{"compound": "gaseous Ir(CO)(PF3)", "system": "name: carbonyl(trifluorophosphine)iridium", "method": "ωB97M-V//ωB97X-D3(BJ)", "Ir(5d) character of the attached electron's orbital at the anion's equilibrium geometry [%]": 72, "Ir(6s) character of the attached electron's orbital at the anion's equilibrium geometry [%]": 17, "rms radius of the anion orbital holding the extra electron after geometry relaxation [angstrom]": 1.4}
{"compound": "gaseous IrCp(C2H4)", "system": "name: (cyclopentadienyl)(ethylene)iridium", "method": "ωB97M-V//ωB97X-D3(BJ)", "Ir(5d) character of the attached electron's orbital at the anion's equilibrium geometry [%]": 56, "C(2p) character of the attached electron's orbital at the anion's equilibrium geometry [%]": 33, "H(1s) character of the attached electron's orbital at the anion's equilibrium geometry [%]": 4, "rms radius of the anion orbital holding the extra electron after geometry relaxation [angstrom]": 1.9}
{"compound": "gaseous Ir(OMe)2", "system": "name: dimethoxoiridium", "method": "ωB97M-V//ωB97X-D3(BJ)", "Ir(5d) character of the attached electron's orbital at the anion's equilibrium geometry [%]": 99, "rms radius of the anion orbital holding the extra electron after geometry relaxation [angstrom]": 1.1}
{"compound": "gaseous Ir(OH)3", "system": "name: trihydroxoiridium", "method": "ωB97M-V//ωB97X-D3(BJ)", "Ir(5d) character of the attached electron's orbital at the anion's equilibrium geometry [%]": 70, "O(2p) character of the attached electron's orbital at the anion's equilibrium geometry [%]": 28, "rms radius of the anion orbital holding the extra electron after geometry relaxation [angstrom]": 1.4}
{"compound": "gaseous IrOCl4", "system": "name: tetrachlorooxoiridium", "method": "ωB97M-V//ωB97X-D3(BJ)", "Ir(5d) character of the attached electron's orbital at the anion's equilibrium geometry [%]": 45, "Cl(3p) character of the attached electron's orbital at the anion's equilibrium geometry [%]": 30, "O(2p) character of the attached electron's orbital at the anion's equilibrium geometry [%]": 25, "rms radius of the anion orbital holding the extra electron after geometry relaxation [angstrom]": 1.8}
{"compound": "gaseous Ir(CO)3", "system": "name: tricarbonyliridium", "method": "ωB97M-V//ωB97X-D3(BJ)", "Ir(5d) character of the attached electron's orbital at the anion's equilibrium geometry [%]": 78, "Ir(6s) character of the attached electron's orbital at the anion's equilibrium geometry [%]": 21, "rms radius of the anion orbital holding the extra electron after geometry relaxation [angstrom]": 1.3}
{"compound": "gaseous IrHF2", "system": "name: difluorohydridoiridium", "method": "ωB97M-V//ωB97X-D3(BJ)", "Ir(5d) character of the attached electron's orbital at the anion's equilibrium geometry [%]": 80, "F(2p) character of the attached electron's orbital at the anion's equilibrium geometry [%]": 14, "Ir(6s) character of the attached electron's orbital at the anion's equilibrium geometry [%]": 5, "rms radius of the anion orbital holding the extra electron after geometry relaxation [angstrom]": 1.3}
{"compound": "gaseous IrClBr3", "system": "name: tribromochloroiridium", "method": "ωB97M-V//ωB97X-D3(BJ)", "Ir(5d) character of the attached electron's orbital at the anion's equilibrium geometry [%]": 64, "Br(4p) character of the attached electron's orbital at the anion's equilibrium geometry [%]": 27, "Cl(3p) character of the attached electron's orbital at the anion's equilibrium geometry [%]": 9, "rms radius of the anion orbital holding the extra electron after geometry relaxation [angstrom]": 1.9}
{"compound": "gaseous IrF(NH2)", "system": "name: amidofluoroiridium", "method": "ωB97M-V//ωB97X-D3(BJ)", "Ir(5d) character of the attached electron's orbital at the anion's equilibrium geometry [%]": 96, "rms radius of the anion orbital holding the extra electron after geometry relaxation [angstrom]": 1.1}
{"compound": "gaseous IrF4", "system": "name: iridium tetrafluoride", "method": "ωB97M-V//ωB97X-D3(BJ)", "Ir(5d) character of the attached electron's orbital at the anion's equilibrium geometry [%]": 76, "F(2p) character of the attached electron's orbital at the anion's equilibrium geometry [%]": 24, "rms radius of the anion orbital holding the extra electron after geometry relaxation [angstrom]": 1.3}
{"compound": "gaseous Ir(NH2)2", "system": "name: diamidoiridium", "method": "ωB97M-V//ωB97X-D3(BJ)", "Ir(5d) character of the attached electron's orbital at the anion's equilibrium geometry [%]": 85, "Ir(6s) character of the attached electron's orbital at the anion's equilibrium geometry [%]": 11, "rms radius of the anion orbital holding the extra electron after geometry relaxation [angstrom]": 1.3}
{"compound": "gaseous IrH2F", "system": "name: fluorodihydridoiridium", "method": "ωB97M-V//ωB97X-D3(BJ)", "Ir(5d) character of the attached electron's orbital at the anion's equilibrium geometry [%]": 66, "Ir(6s) character of the attached electron's orbital at the anion's equilibrium geometry [%]": 29, "rms radius of the anion orbital holding the extra electron after geometry relaxation [angstrom]": 1.4}
{"compound": "gaseous IrF3(OH)", "system": "name: trifluoro(hydroxo)iridium", "method": "ωB97M-V//ωB97X-D3(BJ)", "Ir(5d) character of the attached electron's orbital at the anion's equilibrium geometry [%]": 76, "F(2p) character of the attached electron's orbital at the anion's equilibrium geometry [%]": 21, "rms radius of the anion orbital holding the extra electron after geometry relaxation [angstrom]": 1.3}
{"compound": "gaseous Ir(OMe)3", "system": "name: trimethoxoiridium", "method": "ωB97M-V//ωB97X-D3(BJ)", "Ir(5d) character of the attached electron's orbital at the anion's equilibrium geometry [%]": 75, "O(2p) character of the attached electron's orbital at the anion's equilibrium geometry [%]": 18, "rms radius of the anion orbital holding the extra electron after geometry relaxation [angstrom]": 1.4}
{"compound": "gaseous IrCp(CO)(PH3)", "system": "name: carbonyl(cyclopentadienyl)(phosphine)iridium", "method": "ωB97M-V//ωB97X-D3(BJ)", "remark": "the ion is at best metastable", "Ir(5d) character of the attached electron's orbital at the anion's equilibrium geometry [%]": 32, "C(2p) character of the attached electron's orbital at the anion's equilibrium geometry [%]": 26, "P(3p) character of the attached electron's orbital at the anion's equilibrium geometry [%]": 10, "Ir(6s) character of the attached electron's orbital at the anion's equilibrium geometry [%]": 8, "P(3s) character of the attached electron's orbital at the anion's equilibrium geometry [%]": 7, "fraction of the relaxed anion's excess-electron orbital outside the occupied free-atom shells [%]": 7}
{"compound": "gaseous Ir(hfac)", "system": "name: (hexafluoroacetylacetonato)iridium", "method": "ωB97M-V//ωB97X-D3(BJ)", "remark": "spin-contaminated", "Ir(5d) character of the attached electron's orbital at the anion's equilibrium geometry [%]": 75, "O(2p) character of the attached electron's orbital at the anion's equilibrium geometry [%]": 15, "fraction of the relaxed anion's excess-electron orbital outside the occupied free-atom shells [%]": 7, "rms radius of the anion orbital holding the extra electron after geometry relaxation [angstrom]": 1.4}
{"compound": "gaseous Ir(OAc)2", "system": "name: bis(acetato)iridium", "method": "ωB97M-V//ωB97X-D3(BJ)", "Ir(5d) character of the attached electron's orbital at the anion's equilibrium geometry [%]": 94, "O(2p) character of the attached electron's orbital at the anion's equilibrium geometry [%]": 5, "rms radius of the anion orbital holding the extra electron after geometry relaxation [angstrom]": 1.1}
{"compound": "gaseous Ir(PF3)2", "system": "name: bis(trifluorophosphine)iridium", "method": "ωB97M-V//ωB97X-D3(BJ)", "Ir(5d) character of the attached electron's orbital at the anion's equilibrium geometry [%]": 76, "Ir(6s) character of the attached electron's orbital at the anion's equilibrium geometry [%]": 13, "P(3p) character of the attached electron's orbital at the anion's equilibrium geometry [%]": 4, "rms radius of the anion orbital holding the extra electron after geometry relaxation [angstrom]": 1.4}
{"compound": "gaseous Ir(Me-amd)2", "system": "name: bis(N,N'-dimethylacetamidinato)iridium", "method": "ωB97M-V//ωB97X-D3(BJ)", "remark": "more diffuse functions might bind the anion more", "Ir(5d) character of the attached electron's orbital at the anion's equilibrium geometry [%]": 84, "N(2p) character of the attached electron's orbital at the anion's equilibrium geometry [%]": 11, "rms radius of the anion orbital holding the extra electron after geometry relaxation [angstrom]": 1.5}
{"compound": "gaseous Ir(Me-amd)(C2H4)", "system": "name: (N,N'-dimethylacetamidinato)(ethylene)iridium", "method": "ωB97M-V//ωB97X-D3(BJ)", "Ir(5d) character of the attached electron's orbital at the anion's equilibrium geometry [%]": 69, "Ir(6s) character of the attached electron's orbital at the anion's equilibrium geometry [%]": 23, "C(2p) character of the attached electron's orbital at the anion's equilibrium geometry [%]": 6, "rms radius of the anion orbital holding the extra electron after geometry relaxation [angstrom]": 1.5}
{"compound": "gaseous Ir(dmae)2", "system": "name: bis(2-dimethylaminoethoxo)iridium", "method": "ωB97M-V//ωB97X-D3(BJ)", "remark": "more diffuse functions might bind the anion more; the ion is at best metastable", "Ir(5d) character of the attached electron's orbital at the anion's equilibrium geometry [%]": 84, "O(2p) character of the attached electron's orbital at the anion's equilibrium geometry [%]": 13, "rms radius of the anion orbital holding the extra electron after geometry relaxation [angstrom]": 1.4}
{"compound": "gaseous Ir(PMe3)", "system": "name: (trimethylphosphine)iridium", "method": "ωB97M-V//ωB97X-D3(BJ)", "remark": "a ground state's spin is unsure; more diffuse functions might bind the anion more; the ion is at best metastable", "Ir(5d) character of the attached electron's orbital at the anion's equilibrium geometry [%]": 98, "rms radius of the anion orbital holding the extra electron after geometry relaxation [angstrom]": 1.2}